DFT results

Cs2KVOF5 (space group I4mm) by r2SCAN+U -> effective density of valence states at 300 K 2e+21 per cm³, distance to the next valence band of its spin 2.23 eV, distance to the valence top of the other spin 2.41 eV
Sr₂NiPd₄Ga₃ (space group P4̄m2, tetragonal) by r2SCAN meta-GGA -> field gradient Vzz (Sr) 1.02 ×10²¹ V/m², field gradient's asymmetry (Sr) 0.10, quadrupole coupling size (Sr) 7.54 MHz, highest NQR line (Sr) 1.26 MHz, field gradient Vzz (Ni) -0.76 ×10²¹ V/m², field gradient's asymmetry (Ni) 0.00
Rb3K2CuAs2 (space group R-3m) by r2SCAN+rVV10 -> mean Bader basin volume (Rb) 29.3 Å³, mean Bader basin volume (K) 22.9 Å³, mean Bader basin volume (Cu) 23.1 Å³, mean Bader basin volume (As) 48.9 Å³
TmCd₂SbO₆ (space group R3, rhombohedral) by r2SCAN meta-GGA -> mean Bader basin volume (Tm) 12.0 Å³, mean Bader basin volume (Cd) 14.9 Å³, mean Bader basin volume (Sb) 8.9 Å³, mean Bader basin volume (O) 13.0 Å³
YAgTeS (space group R3̄m, rhombohedral) by r2SCAN+rVV10 -> volume 25.4 Å³/atom
BaAu₂Al₂ (space group I4/mmm, tetragonal) by r2SCAN meta-GGA -> interband ε2 (3 eV) 5.9, interband ε2 (5 eV) 6.5
CuZnCl₄ (space group P1̄, triclinic) by r2SCAN+rVV10 -> calculated least direct gap 1.10 eV
C₁₀H₈BrN₃O₂ (space group P1̄, triclinic) by r2SCAN+rVV10 shifted to the HSE06 gap -> refractive index at 589 nm (at 17° from a) 1.73, refractive index at 589 nm (at 36° from c) 1.88, refractive index at 589 nm (at 51° from b) 2.14